Calculated properties

We ran HSE06 on a Ga DB (As_2O back-bonded) near Al2O3/GaAs(001) with Ga termination (0.8 Å into the GaAs from interface 1, the upper cation-terminated (001) face of GaAs against Al2O3, total charge +1, reaction: Ga-H + H in a bond of the channel → bare Ga + H2) (remark: one path at one site in one model; the bonds that change differ from those named; the reactants have a lower arrangement; not checked against measurements) and found that its initial-state energy relative to an isolated neutral dangling bond, gas-phase H2 and a hole at the valence-band maximum of GaAs is -0.61 eV.